Computed values

Within HSE06, ZnCN₂ (I4̄2d) (remark: doubtful) is found to have an orientationally averaged effective hole mass (harmonic average) of 2.046 mₑ. SrCaU₂O₈ (P2/m) was studied in PBEsol (remark: doubtful), where its orientationally averaged effective hole mass (harmonic average) equals 2.177 mₑ. Within PBEsol, Sc2In3GaN6 (C2/m) (remark: doubtful) is found to have an orientationally averaged effective hole mass (harmonic average) of 0.462 mₑ. Fr₈Hg₂As₃P (Pm) was studied in r²SCAN (remark: doubtful), where its orientationally averaged effective hole mass (harmonic average) equals 0.997 mₑ. Within LDA, LiZrRhPb (F4̄3m) (remark: doubtful) is found to have an orientationally averaged effective hole mass (harmonic average) of 0.938 mₑ. H4MnS2Cl2 (C2/m) was studied in r2SCAN+D3(BJ) (remark: doubtful), where its orientationally averaged effective hole mass (harmonic average) equals 1.824 mₑ. Ba₅SSe₄ (Immm) was studied in r²SCAN, where its orientationally averaged effective hole mass (harmonic average) equals 0.554 mₑ. Within optB86b-vdW, SrSiO3 (Pna21) (remark: doubtful) is found to have an orientationally averaged effective hole mass (harmonic average) of 5.610 mₑ.